First-principles data

Formula; Symmetry; Case; Method; Surface energy σ [J/m²]
cubic TiS2; Fd-3m; (100) surface; r2SCAN meta-GGA; 0.4
SrPdIn3; I4mm; (101) surface; r2SCAN meta-GGA; 0.8
MnGa4; Im-3m; (211) surface; r2SCAN meta-GGA; 1.3
monoclinic double perovskite CrSr2SbO6; C2/m; (11-2) facet; r2SCAN+U; 1.3